Within r²SCAN+rVV10, LiMgAs [F-43m] is found to have a shear modulus of 41 GPa and a Young modulus of 98 GPa. Within r²SCAN+rVV10, Cs2SnSeS2 [C2/m] is found to have a shear modulus of 5 GPa and a Young modulus of 15 GPa. K4ZnSe3 [P2_1/m] was studied in r²SCAN+rVV10, where its shear modulus equals 9 GPa and its Young modulus equals 24 GPa. CdNiSi2O6 [C2/c] was studied in r²SCAN+U, where its shear modulus equals 54 GPa and its Young modulus equals 140 GPa. HgB4O7 (mercury tetraborate) [Pmn2_1] was studied in r2SCAN meta-GGA, where its shear modulus equals 89 GPa and its Young modulus equals 221 GPa. Within r2SCAN meta-GGA, Lu21In6HfN28 [R-3] is found to have a shear modulus of 130 GPa and a Young modulus of 317 GPa. Within r2SCAN meta-GGA, Li7Ba6Cu3MgGe4Si2S24 [P1] is found to have a shear modulus of 25 GPa and a Young modulus of 64 GPa. chalcopyrite MnSnAs2 was studied in r2SCAN meta-GGA, where its shear modulus equals 23 GPa and its Young modulus equals 60 GPa. LiAl5Te8 [C2] was studied in r²SCAN+rVV10, where its shear modulus equals 19 GPa and its Young modulus equals 47 GPa. SrZn2As2 [P-3m1] was studied in r2SCAN meta-GGA, where its shear modulus equals 38 GPa and its Young modulus equals 95 GPa. Within r2SCAN meta-GGA, V3Re4N5 [P-6m2] is found to have a shear modulus of 248 GPa and a Young modulus of 613 GPa. Hf2MnAl3 [R-3m] was studied in r2SCAN meta-GGA, where its shear modulus equals 99 GPa and its Young modulus equals 233 GPa. Within r²SCAN+rVV10, Cs6NaPb5Br18 [P-1] is found to have a shear modulus of 7 GPa and a Young modulus of 18 GPa. Within r2SCAN meta-GGA, LiLa2LuSi2O8F2 [P2_1] is found to have a shear modulus of 49 GPa and a Young modulus of 127 GPa. Within r2SCAN meta-GGA, Hf2GeB2 [P6_3/mmc] is found to have a shear modulus of 136 GPa and a Young modulus of 326 GPa. Within r2SCAN meta-GGA, MgTi2N2 [P4/nmm] is found to have a shear modulus of 89 GPa and a Young modulus of 222 GPa. Within r²SCAN+rVV10, Pd3Se2 [R32] is found to have a shear modulus of 33 GPa and a Young modulus of 91 GPa. Within r²SCAN+rVV10, Cd3ZnTe4 [P3m1] is found to have a shear modulus of 15 GPa and a Young modulus of 40 GPa. Within r2SCAN meta-GGA, Sc15VRu8OsPt7 [R3m] is found to have a shear modulus of 71 GPa and a Young modulus of 186 GPa. Ca(SCN)2 (calcium thiocyanate) [C2/c] was studied in r²SCAN+rVV10, where its shear modulus equals 21 GPa and its Young modulus equals 54 GPa. LaAlSi2S6 [R3] was studied in r2SCAN meta-GGA, where its shear modulus equals 12 GPa and its Young modulus equals 32 GPa. Within r2SCAN meta-GGA, HfTi2TaVC5 [Cm] is found to have a shear modulus of 205 GPa and a Young modulus of 490 GPa. 2H-BaNiO3 [P63/mmc] was studied in r²SCAN+U, where its shear modulus equals 29.6 GPa and its Young modulus equals 80.8 GPa. CaAlGeN3 [P2_1] was studied in r2SCAN meta-GGA, where its shear modulus equals 85 GPa and its Young modulus equals 217 GPa. Ni2SbAs [Pmmn] was studied in r2SCAN meta-GGA, where its shear modulus equals 56 GPa and its Young modulus equals 149 GPa. Within r2SCAN meta-GGA, NaLaY6Zr2N10 [P-6m2] is found to have a shear modulus of 83.1 GPa and a Young modulus of 210 GPa. MgHfGe3O9 [R-3] was studied in r2SCAN meta-GGA, where its shear modulus equals 122 GPa and its Young modulus equals 308 GPa. MgZn2BeTe4 [I-42m] was studied in r²SCAN+rVV10, where its shear modulus equals 24 GPa and its Young modulus equals 62 GPa. Cs4Rb2MgV2O8Te [P-3m1] was studied in r2SCAN meta-GGA, where its shear modulus equals 12 GPa and its Young modulus equals 30 GPa. Mg2SbN3 [C2/m] was studied in r2SCAN meta-GGA, where its shear modulus equals 137 GPa and its Young modulus equals 323 GPa. Within r2SCAN meta-GGA, SrLaNiO4 [Cmcm] is found to have a shear modulus of 83 GPa and a Young modulus of 211 GPa. Within r²SCAN+rVV10, Hf2Te [C2/m] is found to have a shear modulus of 46 GPa and a Young modulus of 118 GPa.